Relaxed structures from a DFT study of the reaction Si-N-H* + WF6 → Si-N-WF5* + HF (next cycle's ligand exchange; following N-H* + SiCl4 → N-SiCl3* + HCl and then N-SiCl3* + NH3 → N-SiCl2(NH2)* + HCl and then N-SiCl2(NH2)* + NH3 → N-SiCl(NH2)2* + HCl and then N-SiCl(NH2)2* + NH3 → N-Si(NH2)3* + HCl; the grafted Si is bonded to one NH of the surface) on β-Si3N4(0001) with 6.0 NH2 and 6.0 NH per nm²

They can include metastable forms, forms that only their symmetry keeps from distorting, and reference structures, such as a clean host or a free molecule. Many lattices were held, and may come from another functional. Learned potentials proposed many of the starting structures, and made any amorphous part.

A slab (6 F, 50 H, 72 N, 46 Si and 1 W atoms), relaxed in r2SCAN+rVV10 with the first 60 atoms held:
175
Lattice="13.1581 0 0 -6.5791 11.3953 0 0 0 27.5" pbc="T T F"
H 10.907 0.976 6
H 6.859 1.361 6
H 1.971 1.461 6
H 4.328 4.775 6
H 0.28 5.159 6
H 8.55 5.26 6
H -2.251 8.573 6
H 6.859 8.958 6
H 1.971 9.058 6
H 4.546 1.866 6.36
H -0.657 2.727 6.36
H 9.268 3.005 6.359
H -2.033 5.664 6.36
H 5.922 6.525 6.36
H 2.69 6.803 6.359
H 4.546 9.463 6.36
H -0.657 10.323 6.36
H -3.89 10.602 6.359
N 8.772 0 7.197
Si 10.487 0.212 7.197
Si 7.731 1.378 7.197
Si 1.52 2.207 7.197
N -0.203 2.392 7.197
N 4.609 2.426 7.197
N 8.752 2.779 7.197
N 2.193 3.798 7.197
Si 3.908 4.011 7.197
Si 1.152 5.177 7.197
Si 8.099 6.006 7.197
N -1.97 6.225 7.197
N 6.376 6.19 7.197
N 2.173 6.577 7.197
N -4.386 7.597 7.197
Si -2.672 7.809 7.197
Si 7.731 8.975 7.197
Si 1.52 9.804 7.197
N -0.203 9.989 7.197
N 4.609 10.023 7.197
N -4.406 10.375 7.197
N 4.386 0 8.649
N 10.985 1.02 8.649
N 1.97 1.372 8.649
N 6.782 1.406 8.649
Si 5.059 1.591 8.649
Si -1.152 2.42 8.649
Si 9.251 3.586 8.649
N -2.193 3.798 8.649
N 4.406 4.818 8.649
N 0.203 5.205 8.649
N 8.549 5.171 8.649
Si -1.52 5.39 8.649
Si 5.427 6.218 8.649
Si 2.672 7.384 8.649
N 4.386 7.597 8.649
N -2.173 8.617 8.649
N 1.97 8.969 8.649
N 6.782 9.003 8.649
Si 5.059 9.188 8.649
Si -1.152 10.017 8.649
Si -3.908 11.183 8.649
Si 10.494 0.199 10.106
Si 7.74 1.388 10.102
Si 1.501 2.21 10.101
N -0.225 2.389 10.1
N 4.621 2.418 10.092
N 8.763 2.791 10.097
N 2.19 3.8 10.129
Si 3.913 4 10.104
Si 1.158 5.191 10.103
Si 8.086 6.009 10.102
N -1.959 6.209 10.098
N 6.361 6.186 10.095
N 2.18 6.593 10.097
N -4.383 7.597 10.124
Si -2.664 7.795 10.1
Si 7.742 8.987 10.1
Si 1.503 9.802 10.101
N -0.219 9.989 10.089
N 4.618 10.009 10.095
N -4.399 10.39 10.088
N 2.193 11.391 10.136
Si 5.081 1.589 11.549
Si 5.092 9.174 11.546
Si -1.178 10.013 11.539
Si -3.911 11.207 11.542
N 4.383 0.01 11.619
N 10.981 0.993 11.573
N 1.944 1.379 11.553
N 6.802 1.423 11.557
Si -1.17 2.399 11.565
Si 9.246 3.611 11.552
N 4.409 4.795 11.562
N 0.221 5.23 11.565
N 8.531 5.183 11.56
Si -1.502 5.387 11.562
Si 5.416 6.201 11.557
Si 2.675 7.403 11.553
N 4.39 7.593 11.631
N -2.164 8.597 11.552
N 1.933 8.968 11.566
N 6.808 9.017 11.554
N -2.192 3.798 11.656
N 4.57 2.44 12.934
N 8.74 2.737 12.932
N 6.413 6.228 12.941
N -2.017 6.252 12.943
N 4.555 10.03 12.916
N -0.18 10.065 12.915
N -4.385 10.329 12.915
Si 10.473 0.194 13.038
Si 7.715 1.374 13.031
Si 1.537 2.202 13.022
N -0.164 2.415 12.95
Si 3.909 4.008 13.03
Si 1.158 5.157 13.022
Si 8.105 6.016 13.025
N 2.212 6.519 12.956
Si -2.685 7.827 13.017
Si 7.741 8.976 13.025
Si 1.501 9.836 13.005
N 8.763 0.008 13.198
N 2.195 3.791 13.177
N -4.384 7.598 13.17
H 4.173 1.805 13.626
H -0.489 3.115 13.618
H -2.434 5.623 13.63
H 3.03 6.367 13.559
H -3.651 10.314 13.622
H -0.534 10.739 13.595
H 9.377 2.895 13.703
H 6.041 6.856 13.654
H 4.387 9.391 13.687
H 1.897 7.903 14.125
N 6.738 1.312 14.445
N 2.1 1.372 14.425
N 4.32 4.894 14.435
N 0.164 5.108 14.431
N -2.22 8.724 14.42
N 1.866 8.899 14.406
N 6.806 8.998 14.44
H 11.952 1.231 14.538
N 8.628 5.182 14.455
H -1.225 8.872 14.539
H 1.786 0.424 14.585
N 11.02 0.828 14.555
H 6.088 2.06 14.637
H 8.159 4.298 14.612
H 5.26 5.213 14.618
H -0.522 5.833 14.586
H 6.255 9.802 14.694
H 10.397 1.433 15.074
H 7.062 8.445 15.244
H 7.187 0.953 15.278
H 2.083 1.915 15.279
H 3.847 4.666 15.299
H 0.592 4.776 15.284
H 8.494 5.762 15.279
F 4.336 7.716 15.295
H -2.664 8.418 15.277
H 4.204 10.299 15.858
Si 2.077 9.204 16.025
H 2.17 6.809 16.201
F 6.128 6.801 16.415
H -0.052 10.202 16.386
N 3.663 9.772 16.552
N 0.905 10.218 16.71
N 2.33 7.621 16.791
W 4.621 7.725 17.184
F 5.92 9.092 17.217
F 4.002 5.936 17.319
H 3.686 10.318 17.41
H 0.975 10.597 17.642
H 1.917 7.451 17.702
F 5.592 7.149 18.686
F 3.684 8.461 18.684

A slab (6 F, 50 H, 72 N, 46 Si and 1 W atoms), relaxed in r2SCAN+rVV10 with the first 60 atoms held:
175
Lattice="13.1581 0 0 -6.5791 11.3953 0 0 0 27.5" pbc="T T F"
H 10.907 0.976 6
H 6.859 1.361 6
H 1.971 1.461 6
H 4.328 4.775 6
H 0.28 5.159 6
H 8.55 5.26 6
H -2.251 8.573 6
H 6.859 8.958 6
H 1.971 9.058 6
H 4.546 1.866 6.36
H -0.657 2.727 6.36
H 9.268 3.005 6.359
H -2.033 5.664 6.36
H 5.922 6.525 6.36
H 2.69 6.803 6.359
H 4.546 9.463 6.36
H -0.657 10.323 6.36
H -3.89 10.602 6.359
N 8.772 0 7.197
Si 10.487 0.212 7.197
Si 7.731 1.378 7.197
Si 1.52 2.207 7.197
N -0.203 2.392 7.197
N 4.609 2.426 7.197
N 8.752 2.779 7.197
N 2.193 3.798 7.197
Si 3.908 4.011 7.197
Si 1.152 5.177 7.197
Si 8.099 6.006 7.197
N -1.97 6.225 7.197
N 6.376 6.19 7.197
N 2.173 6.577 7.197
N -4.386 7.597 7.197
Si -2.672 7.809 7.197
Si 7.731 8.975 7.197
Si 1.52 9.804 7.197
N -0.203 9.989 7.197
N 4.609 10.023 7.197
N -4.406 10.375 7.197
N 4.386 0 8.649
N 10.985 1.02 8.649
N 1.97 1.372 8.649
N 6.782 1.406 8.649
Si 5.059 1.591 8.649
Si -1.152 2.42 8.649
Si 9.251 3.586 8.649
N -2.193 3.798 8.649
N 4.406 4.818 8.649
N 0.203 5.205 8.649
N 8.549 5.171 8.649
Si -1.52 5.39 8.649
Si 5.427 6.218 8.649
Si 2.672 7.384 8.649
N 4.386 7.597 8.649
N -2.173 8.617 8.649
N 1.97 8.969 8.649
N 6.782 9.003 8.649
Si 5.059 9.188 8.649
Si -1.152 10.017 8.649
Si -3.908 11.183 8.649
Si 10.494 0.199 10.104
Si 7.738 1.387 10.102
Si 1.503 2.21 10.102
N -0.224 2.388 10.099
N 4.621 2.416 10.092
N 8.761 2.789 10.096
N 2.192 3.8 10.124
Si 3.913 3.999 10.102
Si 1.159 5.19 10.102
Si 8.086 6.011 10.099
N -1.963 6.21 10.094
N 6.362 6.19 10.093
N 2.181 6.594 10.096
N -4.385 7.599 10.128
Si -2.665 7.797 10.101
Si 7.74 8.99 10.102
Si 1.504 9.801 10.104
N -0.218 9.99 10.091
N 4.618 10.009 10.097
N -4.4 10.392 10.092
N 2.194 11.391 10.139
Si 9.249 3.61 11.547
Si -1.176 10.014 11.542
N 4.381 0.01 11.632
N 10.984 0.995 11.568
N 1.948 1.382 11.555
N 6.798 1.417 11.558
Si 5.075 1.593 11.554
Si -1.163 2.402 11.566
N 4.415 4.796 11.554
N 0.218 5.227 11.556
N 8.537 5.182 11.553
Si -1.501 5.387 11.555
Si 5.417 6.2 11.555
Si 2.672 7.398 11.558
N 4.389 7.593 11.641
N -2.164 8.6 11.552
N 1.94 8.969 11.569
N 6.803 9.019 11.558
Si 5.085 9.175 11.551
Si -3.915 11.208 11.55
N -2.191 3.798 11.651
N -0.159 2.42 12.95
N 4.573 2.452 12.939
N 8.741 2.732 12.925
N 6.426 6.226 12.932
N -2.023 6.252 12.931
N 4.555 10.033 12.929
N -0.174 10.057 12.919
N -4.395 10.33 12.928
Si 10.471 0.202 13.027
Si 7.716 1.37 13.025
Si 1.542 2.214 13.023
Si 3.906 4.025 13.029
Si 1.144 5.159 13.023
Si 8.117 6.019 13.014
N 2.196 6.522 12.955
Si -2.676 7.83 13.019
Si 7.737 8.97 13.025
Si 1.508 9.82 13.017
N 8.763 0.005 13.208
N 2.198 3.803 13.16
N -4.377 7.601 13.177
H 4.144 1.823 13.621
H -0.473 3.123 13.624
H -2.413 5.619 13.628
H 3.003 6.384 13.574
H 6.075 6.891 13.623
H -3.654 10.316 13.629
H -0.54 10.72 13.6
H 9.337 2.945 13.714
H 4.276 9.389 13.666
H 1.862 7.906 14.23
N 6.734 1.336 14.449
N 2.115 1.394 14.428
N 4.331 4.923 14.417
N 0.134 5.088 14.417
N 8.639 5.171 14.439
N -2.22 8.721 14.427
N 1.901 8.915 14.435
N 6.767 8.923 14.434
N 11.039 0.856 14.532
H 12.002 1.18 14.485
H -0.537 5.84 14.509
H 1.787 0.455 14.607
H 6.053 2.08 14.551
H 8.124 4.324 14.645
H 5.279 5.208 14.604
H -1.23 8.849 14.594
H 6.141 9.684 14.644
H 10.486 1.585 14.967
H 3.745 4.893 15.24
H 7.258 1.194 15.304
H 2.103 1.957 15.269
H 0.678 4.999 15.271
H 8.637 5.767 15.26
H -2.693 8.431 15.274
H 7.186 8.561 15.279
F 4.416 7.991 15.73
H 3.991 10.688 15.75
H -0.111 10.605 15.901
Si 1.918 9.356 16.051
F 2.276 5.564 16.506
N 3.426 10.219 16.481
N 0.522 10.17 16.558
H 2.318 6.529 16.675
N 2.362 8.068 17.137
H 3.314 10.912 17.218
F 5.772 9.65 17.317
W 4.339 8.448 17.548
H 0.369 10.5 17.499
F 5.77 7.241 17.568
H 1.815 7.909 17.979
F 3.855 7.279 18.925
F 3.931 9.66 18.924

A slab (6 F, 50 H, 72 N, 46 Si and 1 W atoms), relaxed in r2SCAN+rVV10 with the first 60 atoms held:
175
Lattice="13.1581 0 0 -6.5791 11.3953 0 0 0 27.5" pbc="T T F"
H 10.907 0.976 6
H 6.859 1.361 6
H 1.971 1.461 6
H 4.328 4.775 6
H 0.28 5.159 6
H 8.55 5.26 6
H -2.251 8.573 6
H 6.859 8.958 6
H 1.971 9.058 6
H 4.546 1.866 6.36
H -0.657 2.727 6.36
H 9.268 3.005 6.359
H -2.033 5.664 6.36
H 5.922 6.525 6.36
H 2.69 6.803 6.359
H 4.546 9.463 6.36
H -0.657 10.323 6.36
H -3.89 10.602 6.359
N 8.772 0 7.197
Si 10.487 0.212 7.197
Si 7.731 1.378 7.197
Si 1.52 2.207 7.197
N -0.203 2.392 7.197
N 4.609 2.426 7.197
N 8.752 2.779 7.197
N 2.193 3.798 7.197
Si 3.908 4.011 7.197
Si 1.152 5.177 7.197
Si 8.099 6.006 7.197
N -1.97 6.225 7.197
N 6.376 6.19 7.197
N 2.173 6.577 7.197
N -4.386 7.597 7.197
Si -2.672 7.809 7.197
Si 7.731 8.975 7.197
Si 1.52 9.804 7.197
N -0.203 9.989 7.197
N 4.609 10.023 7.197
N -4.406 10.375 7.197
N 4.386 0 8.649
N 10.985 1.02 8.649
N 1.97 1.372 8.649
N 6.782 1.406 8.649
Si 5.059 1.591 8.649
Si -1.152 2.42 8.649
Si 9.251 3.586 8.649
N -2.193 3.798 8.649
N 4.406 4.818 8.649
N 0.203 5.205 8.649
N 8.549 5.171 8.649
Si -1.52 5.39 8.649
Si 5.427 6.218 8.649
Si 2.672 7.384 8.649
N 4.386 7.597 8.649
N -2.173 8.617 8.649
N 1.97 8.969 8.649
N 6.782 9.003 8.649
Si 5.059 9.188 8.649
Si -1.152 10.017 8.649
Si -3.908 11.183 8.649
Si 10.493 0.2 10.104
Si 7.738 1.386 10.102
Si 1.504 2.207 10.104
N -0.221 2.394 10.096
N 4.621 2.417 10.096
N 8.758 2.79 10.092
N 2.194 3.799 10.135
Si 3.914 3.999 10.102
Si 1.158 5.189 10.102
Si 8.088 6.008 10.1
N -1.963 6.21 10.094
N 6.361 6.187 10.093
N 2.185 6.588 10.094
N -4.386 7.597 10.126
Si -2.665 7.796 10.101
Si 7.738 8.987 10.103
Si 1.505 9.801 10.106
N -0.219 9.988 10.091
N 4.619 10.011 10.096
N -4.401 10.39 10.092
N 2.193 11.392 10.133
Si 5.079 1.577 11.55
Si 9.241 3.602 11.549
Si 2.673 7.402 11.55
Si -1.168 10.005 11.549
N 10.986 1.002 11.558
N 1.949 1.377 11.557
N 6.796 1.415 11.556
Si -1.166 2.405 11.559
N 4.416 4.803 11.569
N 0.216 5.223 11.556
N 8.527 5.175 11.553
Si -1.507 5.385 11.556
Si 5.421 6.217 11.551
N 4.389 7.602 11.641
N -2.169 8.599 11.552
N 1.943 8.966 11.564
N 6.802 9.013 11.558
Si 5.085 9.19 11.557
Si -3.915 11.199 11.553
N -2.197 11.393 11.634
N 10.961 3.797 11.652
N -0.157 2.431 12.941
N 4.554 2.429 12.936
N 8.729 2.725 12.926
N -2.033 6.25 12.932
N 6.419 6.232 12.941
N 2.207 6.488 12.926
N -0.165 10.03 12.923
N 4.58 10.062 12.933
N -4.409 10.331 12.935
Si 10.474 0.226 13.03
Si 7.716 1.349 13.028
Si 1.535 2.198 13.028
Si 3.883 3.993 13
Si 1.14 5.151 13.023
Si 8.121 6.012 13.017
Si -2.685 7.828 13.017
Si 7.726 8.969 13.033
Si 1.523 9.806 13.031
N 2.196 3.794 13.183
N -4.387 7.6 13.172
N 2.194 11.387 13.184
H 4.128 1.789 13.609
H -0.464 3.154 13.598
H -2.462 5.62 13.612
H 2.939 6.514 13.631
H 6.095 6.94 13.605
H -3.668 10.312 13.636
H -0.519 10.689 13.617
H 9.434 2.796 13.652
H 4.312 9.438 13.691
H 5.532 5.063 14.169
H 1.817 7.902 14.241
N 6.758 1.255 14.45
N 2.11 1.388 14.436
N 0.11 5.076 14.398
N 8.667 5.167 14.424
N -2.233 8.723 14.422
N 1.927 8.898 14.432
N 6.761 8.904 14.441
N 10.958 1.014 14.482
H 11.848 1.493 14.508
N 4.627 4.685 14.492
H -0.593 5.797 14.488
H 1.78 0.449 14.615
H 8.261 4.25 14.56
H -1.245 8.893 14.561
H 6.089 1.97 14.686
H 6.077 9.609 14.666
F 4.254 7.173 14.92
H 4.856 3.857 15.039
H 10.27 1.44 15.085
H 7.208 0.842 15.259
H 2.091 1.952 15.277
H 0.604 4.917 15.267
H 8.522 5.712 15.268
H -2.683 8.417 15.276
H 7.075 8.389 15.25
F 2.579 5.339 15.894
H 4.288 10.845 15.868
Si 2.481 9.295 15.99
F 6.129 5.891 16.095
N 3.993 9.977 16.306
W 4.261 6.025 16.433
H 0.337 10.226 16.512
H 4.759 9.368 16.552
H 1.735 7.168 16.744
N 1.325 10.364 16.668
N 2.601 7.699 16.82
F 4.637 4.243 16.966
F 5.069 7.499 17.324
H 1.503 10.809 17.556
H 2.758 7.83 17.817
F 3.566 5.854 18.184

A slab (6 F, 50 H, 72 N, 46 Si and 1 W atoms), relaxed in r2SCAN+rVV10 with the first 60 atoms held:
175
Lattice="13.1581 0 0 -6.5791 11.3953 0 0 0 27.5" pbc="T T F"
H 10.907 0.976 6
H 6.859 1.361 6
H 1.971 1.461 6
H 4.328 4.775 6
H 0.28 5.159 6
H 8.55 5.26 6
H -2.251 8.573 6
H 6.859 8.958 6
H 1.971 9.058 6
H 4.546 1.866 6.36
H -0.657 2.727 6.36
H 9.268 3.005 6.359
H -2.033 5.664 6.36
H 5.922 6.525 6.36
H 2.69 6.803 6.359
H 4.546 9.463 6.36
H -0.657 10.323 6.36
H -3.89 10.602 6.359
N 8.772 0 7.197
Si 10.487 0.212 7.197
Si 7.731 1.378 7.197
Si 1.52 2.207 7.197
N -0.203 2.392 7.197
N 4.609 2.426 7.197
N 8.752 2.779 7.197
N 2.193 3.798 7.197
Si 3.908 4.011 7.197
Si 1.152 5.177 7.197
Si 8.099 6.006 7.197
N -1.97 6.225 7.197
N 6.376 6.19 7.197
N 2.173 6.577 7.197
N -4.386 7.597 7.197
Si -2.672 7.809 7.197
Si 7.731 8.975 7.197
Si 1.52 9.804 7.197
N -0.203 9.989 7.197
N 4.609 10.023 7.197
N -4.406 10.375 7.197
N 4.386 0 8.649
N 10.985 1.02 8.649
N 1.97 1.372 8.649
N 6.782 1.406 8.649
Si 5.059 1.591 8.649
Si -1.152 2.42 8.649
Si 9.251 3.586 8.649
N -2.193 3.798 8.649
N 4.406 4.818 8.649
N 0.203 5.205 8.649
N 8.549 5.171 8.649
Si -1.52 5.39 8.649
Si 5.427 6.218 8.649
Si 2.672 7.384 8.649
N 4.386 7.597 8.649
N -2.173 8.617 8.649
N 1.97 8.969 8.649
N 6.782 9.003 8.649
Si 5.059 9.188 8.649
Si -1.152 10.017 8.649
Si -3.908 11.183 8.649
Si 10.493 0.201 10.102
Si 7.739 1.389 10.103
Si 1.505 2.208 10.103
N -0.218 2.395 10.093
N 4.621 2.416 10.096
N 8.759 2.792 10.095
N 2.195 3.801 10.137
Si 3.915 4 10.103
Si 1.157 5.189 10.102
Si 8.088 6.004 10.103
N -1.963 6.21 10.094
N 6.361 6.188 10.093
N 2.184 6.587 10.092
N 8.772 7.595 10.129
Si -2.666 7.796 10.101
Si 7.738 8.987 10.104
Si 1.504 9.803 10.104
N -0.22 9.988 10.092
N 4.617 10.01 10.094
N -4.401 10.39 10.093
N 2.192 11.393 10.133
Si 5.422 6.219 11.55
Si 2.672 7.401 11.545
Si -1.168 10.004 11.549
N 10.991 1.002 11.553
N 1.953 1.379 11.556
N 6.797 1.42 11.559
Si 5.08 1.577 11.551
Si -1.164 2.408 11.555
Si 9.242 3.597 11.561
N 10.963 3.797 11.647
N 4.42 4.802 11.571
N 0.216 5.225 11.557
N 8.522 5.17 11.559
Si -1.509 5.385 11.557
N 4.387 7.6 11.637
N -2.17 8.599 11.553
N 1.941 8.964 11.561
N 6.798 9.018 11.558
Si 5.08 9.188 11.556
Si -3.916 11.2 11.554
N -2.197 11.394 11.636
N -0.151 2.432 12.931
N 4.551 2.427 12.938
N 8.753 2.715 12.941
N -2.038 6.249 12.932
N 6.417 6.243 12.943
N 2.205 6.49 12.923
N -0.165 10.033 12.925
N 4.561 10.05 12.932
N -4.411 10.335 12.939
Si 10.481 0.229 13.021
Si 7.724 1.353 13.028
Si 1.537 2.203 13.025
Si 3.887 3.993 13.003
Si 1.138 5.15 13.023
Si 8.121 6.013 13.022
Si -2.69 7.827 13.016
Si 7.721 8.973 13.032
Si 1.524 9.814 13.021
N 2.2 3.798 13.185
N 8.765 7.605 13.174
N 2.198 11.386 13.181
H 4.113 1.786 13.604
H 9.51 2.659 13.627
H -0.49 3.111 13.616
H -2.478 5.62 13.608
H 2.944 6.511 13.62
H 6.103 6.971 13.593
H -3.667 10.307 13.636
H -0.505 10.715 13.604
H 4.249 9.422 13.669
H 5.533 5.112 14.137
H 1.806 7.896 14.19
N 10.925 1.148 14.411
N 6.735 1.243 14.435
N 2.108 1.394 14.436
N 0.116 5.088 14.401
N 8.676 5.172 14.419
N -2.23 8.723 14.421
N 1.932 8.887 14.414
N 6.74 8.903 14.434
H 11.911 1.368 14.484
H 8.388 4.205 14.502
N 4.654 4.689 14.487
H -0.611 5.783 14.493
H -1.239 8.897 14.531
H 1.785 0.453 14.615
H 6.063 1.966 14.635
H 6.058 9.615 14.648
F 4.204 7.15 14.923
H 4.942 3.861 15.007
H 10.613 0.675 15.251
H 7.214 0.924 15.269
H 2.097 1.96 15.276
H 0.584 4.885 15.273
H 8.479 5.664 15.283
H -2.646 8.383 15.279
H 7.083 8.428 15.256
F 2.596 5.187 15.884
Si 2.303 9.202 16.031
F 6.107 5.942 16.112
W 4.233 5.976 16.418
N 3.765 9.985 16.433
H 0.125 10.12 16.35
H 1.623 6.984 16.539
H 4.559 9.406 16.675
N 1.067 10.171 16.709
N 2.439 7.556 16.751
F 4.703 4.22 16.959
H 3.721 10.8 17.027
F 4.934 7.499 17.323
H 1.079 10.495 17.664
H 2.491 7.606 17.766
F 3.526 5.778 18.163

A slab (6 F, 50 H, 72 N, 46 Si and 1 W atoms), relaxed in r2SCAN+rVV10 with the first 60 atoms held:
175
Lattice="13.1581 0 0 -6.5791 11.3953 0 0 0 27.5" pbc="T T F"
H 10.907 0.976 6
H 6.859 1.361 6
H 1.971 1.461 6
H 4.328 4.775 6
H 0.28 5.159 6
H 8.55 5.26 6
H -2.251 8.573 6
H 6.859 8.958 6
H 1.971 9.058 6
H 4.546 1.866 6.36
H -0.657 2.727 6.36
H 9.268 3.005 6.359
H -2.033 5.664 6.36
H 5.922 6.525 6.36
H 2.69 6.803 6.359
H 4.546 9.463 6.36
H -0.657 10.323 6.36
H -3.89 10.602 6.359
N 8.772 0 7.197
Si 10.487 0.212 7.197
Si 7.731 1.378 7.197
Si 1.52 2.207 7.197
N -0.203 2.392 7.197
N 4.609 2.426 7.197
N 8.752 2.779 7.197
N 2.193 3.798 7.197
Si 3.908 4.011 7.197
Si 1.152 5.177 7.197
Si 8.099 6.006 7.197
N -1.97 6.225 7.197
N 6.376 6.19 7.197
N 2.173 6.577 7.197
N -4.386 7.597 7.197
Si -2.672 7.809 7.197
Si 7.731 8.975 7.197
Si 1.52 9.804 7.197
N -0.203 9.989 7.197
N 4.609 10.023 7.197
N -4.406 10.375 7.197
N 4.386 0 8.649
N 10.985 1.02 8.649
N 1.97 1.372 8.649
N 6.782 1.406 8.649
Si 5.059 1.591 8.649
Si -1.152 2.42 8.649
Si 9.251 3.586 8.649
N -2.193 3.798 8.649
N 4.406 4.818 8.649
N 0.203 5.205 8.649
N 8.549 5.171 8.649
Si -1.52 5.39 8.649
Si 5.427 6.218 8.649
Si 2.672 7.384 8.649
N 4.386 7.597 8.649
N -2.173 8.617 8.649
N 1.97 8.969 8.649
N 6.782 9.003 8.649
Si 5.059 9.188 8.649
Si -1.152 10.017 8.649
Si -3.908 11.183 8.649
Si 10.495 0.197 10.103
Si 7.742 1.386 10.094
Si 1.5 2.211 10.1
N -0.225 2.392 10.099
N 4.615 2.419 10.085
N 8.76 2.792 10.096
N 2.188 3.801 10.128
Si 3.908 4 10.097
Si 1.157 5.192 10.104
Si 8.086 6.006 10.103
N -1.963 6.21 10.097
N 6.36 6.188 10.097
N 2.181 6.593 10.098
N 8.77 7.596 10.127
Si -2.669 7.796 10.102
Si 7.735 8.985 10.106
Si 1.511 9.801 10.105
N -0.215 9.987 10.097
N 4.622 10.007 10.099
N -4.405 10.388 10.087
N 2.196 11.391 10.123
N 6.792 1.411 11.535
Si 5.076 1.58 11.534
Si -1.181 10.009 11.54
Si -3.915 11.209 11.534
N 4.377 0.004 11.607
N 10.985 0.993 11.563
N 1.942 1.381 11.551
Si -1.17 2.401 11.564
Si 9.238 3.601 11.562
N 4.403 4.802 11.554
N 0.216 5.224 11.563
N 8.529 5.178 11.56
Si -1.506 5.381 11.559
Si 5.416 6.204 11.556
Si 2.674 7.401 11.558
N 4.391 7.596 11.65
N -2.18 8.599 11.558
N 1.956 8.973 11.569
N 6.803 9.021 11.569
Si 5.085 9.184 11.563
N 10.959 3.794 11.655
N -0.169 2.405 12.948
N 4.537 2.428 12.907
N 8.732 2.728 12.944
N -2.013 6.249 12.942
N 6.417 6.204 12.942
N -0.183 10.031 12.918
N 4.556 10.041 12.948
N -4.388 10.333 12.909
Si 10.46 0.218 13.026
Si 7.711 1.36 13.004
Si 1.526 2.2 13.021
Si 3.888 3.999 12.998
Si 1.144 5.156 13.027
Si 8.115 6.009 13.027
N 2.2 6.512 12.95
Si -2.688 7.814 13.019
Si 7.744 8.982 13.04
Si 1.501 9.815 13.023
N 2.174 11.387 13.144
N 2.187 3.791 13.174
N 8.768 7.601 13.171
H 4.138 1.802 13.605
H 9.49 2.67 13.627
H -0.51 3.071 13.643
H -2.443 5.62 13.624
H 2.97 6.437 13.616
H 4.189 9.397 13.645
H 6.005 6.763 13.684
H -3.717 10.43 13.665
H -0.736 10.005 13.768
H 1.817 7.941 14.279
N 10.858 1.099 14.449
N 2.084 1.37 14.435
N 0.151 5.092 14.436
N 8.683 5.188 14.434
N 6.804 1.452 14.477
N 4.392 4.8 14.455
H 5.397 4.906 14.538
H -0.544 5.819 14.543
N -2.184 8.652 14.465
N 1.882 8.948 14.465
N 6.925 9.105 14.535
H 1.684 0.458 14.621
H 6.093 0.734 14.575
H 6.32 2.34 14.569
H 8.392 4.228 14.561
H 6.097 9.681 14.58
H 11.821 1.314 14.66
H -1.277 8.378 14.832
F 4.528 7.671 15.07
H 6.868 8.315 15.158
H -2.87 8.586 15.209
H 10.311 0.873 15.272
H 2.048 1.944 15.269
H 4.047 4.295 15.265
H 0.68 4.965 15.291
H 8.568 5.714 15.291
H 7.879 0.293 15.678
Si 1.771 9.339 16.11
F 2.616 6.555 16.179
F 6.038 6.202 16.26
N 1.592 11.001 16.377
H 4.074 9.553 16.467
W 4.37 6.914 16.78
N 3.378 8.921 16.863
N 0.684 8.477 17.099
H 0.74 7.481 17.238
F 4.226 5.121 17.297
H -0.24 8.839 17.272
H 1.34 11.316 17.303
F 5.615 8.112 17.52
H 3.347 9.134 17.859
F 3.687 7.06 18.521
